aluminium sulfide (Cmc21); r2SCAN+rVV10 and r2SCAN (remark: signs depend on the cell's orientation); piezoelectric strain coefficient (d15) -6.2 pC/N; piezoelectric strain coefficient (d24) -9.3 pC/N; piezoelectric strain coefficient (d31) -2.0 pC/N; piezoelectric strain coefficient (d32) -0.4 pC/N; piezoelectric strain coefficient (d33) 1.6 pC/N
Sb8Te9 (R-3m); r2SCAN + SOC (remark: The undoped crystal's own electrons and holes change the coefficient by 10 μV/K or more up to 10¹⁹ per cm³ at 300 K, up to 10²⁰ at 600 K and up to 10²⁰ at 900 K, and the second set's often at heavier doping and lower temperature too. Those values, of which some even have their sign reversed, hang on the overlap, and on giving electrons and holes the same relaxation time. r2SCAN can close a real gap. HSE06 gives these bands no gap); undoped conductivity over relaxation time (a, 300 K) 4.6 ×10¹⁸ per Ω m s; undoped conductivity over relaxation time (a, 600 K) 7.3 ×10¹⁸ per Ω m s; undoped conductivity over relaxation time (a, 900 K) 10 ×10¹⁸ per Ω m s
α-Sr2Cu(BO3)2, at 600 K; DFT-r2SCAN; frequency below which heat is carried in 100 nm grains (50%) 60 cm-1; frequency below which heat is carried in 100 nm grains (90%) 189 cm-1
NaHgF3 (P213); DFT-r2SCAN; energy above hull 20 meV/atom; cohesive energy 2.96 eV/atom; density 6.11 g/cm³; formation energy with spin-orbit coupling -2.117 eV/atom
ZrGe2O6 (C2/c), holes; r2SCAN + SOC; Seebeck coefficient at 300 K (doping 1e+18 per cm³) 697 μV/K; Seebeck coefficient at 300 K (doping 1e+19 per cm³) 498 μV/K; Seebeck coefficient at 300 K (doping 1e+20 per cm³) 301 μV/K; Seebeck coefficient at 300 K (doping 1e+21 per cm³) 118 μV/K
Bi6Cr2O15 (Ccc2); DFT-r2SCAN; largest longitudinal e 1.53 C/m²; largest longitudinal g 121 mV m/N
MgCd2ZnSe4 (I-4); r2SCAN+rVV10; volume 26.2 Å³/atom
kurgantaite (SrCaB5O9Cl·H2O); DFT-r2SCAN (remark: signs depend on the cell's orientation); piezoelectric strain coefficient (d21) 9.7 pC/N; piezoelectric strain coefficient (d22) -9.6 pC/N; piezoelectric strain coefficient (d23) 4.7 pC/N; piezoelectric strain coefficient (d24) 5.9 pC/N; piezoelectric strain coefficient (d25) 1.5 pC/N; piezoelectric strain coefficient (d26) -2.6 pC/N
Ba3SrTa2O9 (P63/m), positive charge carriers (holes); HSE06 + SOC (remark: The holes are so heavy that they may hop rather than move in bands, which the calculation assumes); Seebeck coefficient at 900 K (doping 1e+18 per cm³) 854 μV/K; Seebeck coefficient at 900 K (doping 1e+19 per cm³) 656 μV/K; Seebeck coefficient at 900 K (doping 1e+20 per cm³) 457 μV/K; Seebeck coefficient at 900 K (doping 1e+21 per cm³) 258 μV/K
SrCuSF (P4/nmm); DFT-r2SCAN; highest phonon frequency 400 cm-1; highest longitudinal phonon frequency at gamma 400 cm-1; mean phonon frequency 179 cm-1; Debye temperature of the mean phonon frequency 344 K; widest phonon gap 0 cm-1; zero point energy 33.3 meV/atom
Na3MoO3F3 (R3), holes; HSE06 + SOC (remark: The holes are so heavy that they may hop rather than move in bands, which the calculation assumes); highest power factor over relaxation time (300 K) 8.5 ×10¹⁰ W/(m K² s); highest power factor over relaxation time (600 K) 6.7 ×10¹⁰ W/(m K² s); highest power factor over relaxation time (900 K) 5.4 ×10¹⁰ W/(m K² s)
Y3InO6 (R-3); DFT-r2SCAN; vibrational free energy (50 K) 59 meV/atom; vibrational free energy (100 K) 58 meV/atom; vibrational free energy (200 K) 49 meV/atom; vibrational free energy (298 K) 32 meV/atom; vibrational free energy (600 K) -58 meV/atom; vibrational free energy (1000 K) -233 meV/atom
InAlS3 (Cmc21), at 300 K; r2SCAN+rVV10; median free path (heat carriers) 30 nm; median speed (heat carriers) 2.5 km/s; median lifetime (heat carriers) 8.9 ps
tricopper silicide (Imm2); DFT-r2SCAN; resistivity at 300 K (a) 6.0 μΩ cm; resistivity at 300 K (b) 6.2 μΩ cm; resistivity at 300 K (c) 7.1 μΩ cm; vs lab value: Cu3Si (phase not stated): resistivity = 53 μΩ cm (film, 293 K)
CaCu2Si2 (I4/mmm); DFT-r2SCAN; plasma energy (a) 5.6 eV; plasma energy (c) 6.6 eV
mercury(II) hydroxide fluoride (P212121); DFT-r2SCAN; mean on site force constant (Hg) 179 N/m; mean on site force constant (O) 335 N/m; mean on site force constant (H) 199 N/m; mean on site force constant (F) 57 N/m